Computed values

Compound; Symmetry; Functional; Result
AcInPuO6; P-31c; r2SCAN+U; "mean atoms-in-molecules (AIM) basin volume for In 11.9 Å^3; mean atoms-in-molecules (AIM) basin volume for Ac 23.1 Å^3; mean atoms-in-molecules (AIM) basin volume for Pu 13.8 Å^3; mean atoms-in-molecules (AIM) basin volume for O 16.0 Å^3"
Cu2HgSiTe3S; Cm; GW (G₀W₀@HSE06); "renormalisation factor Z at the valence-band maximum 0.76; renormalisation factor Z at the conduction-band minimum 0.79"